We ran optB88-vdW//rev-vdW-DF2 on the reaction BH2I* → BHI* + H* on Mo(111) (remark: the same calculation in rev-vdW-DF2 missed its lab check; the path may rise further; only an estimate, as no saddle converged; a reactant or product has no intact minimum; further bonds break past the saddle) and found that its transition-state energy relative to the adsorbed reactant is 0.02 eV.

We ran optB88-vdW//rev-vdW-DF2 on the reaction Zr(CH3)Cp2* → ZrCp2* + CH3* on Si-terminated ZrSi2(021) (axes c < a < b) (remark: the same calculation in rev-vdW-DF2 missed its lab check) and found that its transition-state energy relative to the adsorbed reactant is 0.55 eV.

We ran r2SCAN+rVV10//rev-vdW-DF2 on the reaction CH3CCHC(CH3)O* → CH3C(O)CHCCH2* + H* on Al/Ru-terminated RuAl(110) (remark: the same calculation in rev-vdW-DF2 missed its lab check; the slab's lower magnetic state isn't used) and found that its transition-state energy relative to the adsorbed reactant is 0.26 eV.

When Ni(CH2CHCH2)2* → Ni(CH2CHCH2)* + CH2CHCH2* over NiSi(111) terminated by Ni and Si, H precoverage 2.6 nm⁻² (1.16 nm² cell) is calculated with r2SCAN+rVV10//rev-vdW-DF2 (remark: the same calculation in rev-vdW-DF2 missed its lab check on clean surfaces' barriers; the layer rearranges into a higher form than its reference, and a lower one may exist), the transition-state energy relative to the adsorbed reactant is 0.45 eV, the apparent activation energy relative to the gas-phase reactant is -2.13 eV and the transition-state destabilization relative to the clean surface, both energies referenced to the gas (positive = less stable) is 0.80 eV.

We ran r2SCAN+rVV10//rev-vdW-DF2 on the elementary step SiH3Cl* → H* + SiH2Cl* on an Si-terminated MnP-type RhSi(011) slab (lattice setting b < a < c) carrying 12.6 preadsorbed Si per nm² (1.58 nm² cell) (remark: the same calculation in rev-vdW-DF2 missed its lab check on clean surfaces' barriers; the search may have missed a lower arrangement of the layer) and found that its transition-state energy relative to the adsorbed reactant is 0.35 eV, its Ea,rev (from separately adsorbed products) is 1.29 eV and its apparent activation energy relative to the gas-phase reactant is -0.02 eV.

When loss of CH2CHCH2 from adsorbed Ni(CH2CHCH2)2, giving Ni(CH2CHCH2)* and CH2CHCH2*, on Si-terminated NiSi2(111) already carrying 5.2 CH2CHCH2 per nm² (1.15 nm² cell) is calculated with optB88-vdW//rev-vdW-DF2 (remark: the same calculation in rev-vdW-DF2 missed its lab check on clean surfaces' barriers; the surface itself rearranges; it may split as it lands; the layer has a lower arrangement that the search missed; the layer rearranges into a higher form than its reference, and a lower one may exist; the search may have missed a lower arrangement of the layer), the transition-state energy relative to the adsorbed reactant is 0.73 eV.

When the reaction Ta(CH3O)5* → Ta(CH3O)4* + CH3O* on N-terminated ε-TaN(10-11) is calculated with rev-vdW-DF2 (remark: this method missed its lab check), the transition-state energy relative to the adsorbed reactant is 0.42 eV and the apparent activation energy relative to the gas-phase reactant is -4.17 eV.

When the reaction CH3OH* → CH2OH* + H* on Rh(111) precovered with 1.9 acac per nm² (1.57 nm² cell, acac: acetylacetonate) is calculated with rev-vdW-DF2 (remark: this method missed its lab check on clean surfaces' barriers; the barrier may be too high, as the path starts above the reactants' lowest state), the transition-state energy relative to the adsorbed reactant is 0.77 eV and the Ea,rev (from separately adsorbed products) is 0.60 eV.